First-principles data

Q: What does HSE06+SOC give for Co1 P1 Sb1 [P21/c]?
A: The undoped thermopower S at 300 K with relaxation time inversely proportional to the DOS is 330 μV/K, the undoped thermopower S at 600 K with relaxation time inversely proportional to the DOS is 223 μV/K and the undoped thermopower S at 900 K with relaxation time inversely proportional to the DOS is 178 μV/K.

Q: What does HSE06+SOC give for electrons in NaMgF3 [Pnma]?
A: The Seebeck coefficient α for a doping density of 1e+18/cm³ at 300 K is -415 μV/K, the Seebeck coefficient α for a doping density of 1e+19/cm³ at 300 K is -224 μV/K and the Seebeck coefficient α for a doping density of 1e+20/cm³ at 300 K is -74 μV/K.

Q: What does r2SCAN+U give for Cl1 Co1 O3 Sr2 [P21/m] (remark: without LO-TO splitting)?
A: The highest phonon wavenumber at q = 0 (without LO–TO splitting) is 620 1/cm.

Task: estimate the r²SCAN result for Ga1 La1 O8 P2 [P-3].
Answer: electron Fröhlich coupling constant 36.3, α_h 6.80 and mean energy of the longitudinal polar phonons 47 meV

Q: What does r2SCAN+rVV10 and r2SCAN give for W2MoTe4Se2 [P3m1]?
A: The frequency of the most intense IR-active phonon is 242 1/cm, the integrated molar absorption coefficient of the strongest IR band is 287 km/mol, the total integrated IR intensity is 452 km/mol and the largest ω_LO among the polar modes is 296 1/cm.

Q: What does r²SCAN give for B2 Ba1 O6 Si1 [R-3] (absolute temperature 300 K)?
A: The ω at 50% κ_ph accumulation (100 nm grains) is 179 1/cm and the ω at 90% κ_ph accumulation (100 nm grains) is 445 1/cm.

Q: What does r2SCAN+U give for Ca2 Mo3 O8 [P-1] (absolute temperature 300 K)?
A: The median mean free path of heat-carrying phonons is 38 nm, the median group speed of heat-conducting phonon modes is 3.1 km s⁻¹ and the τ_median of heat-conducting phonons is 11 ps.

Task: estimate the HSE06 result for Mg1 N1 O1 Sc1 [P4/mmm].
Answer: ion-clamped dielectric constant 5.44, refractive index n 2.33, n_max − n_min 0.354, reflectance in the transparent region below the gap 0.160 and electronic polarizability α_e 6.02 Å³ per formula unit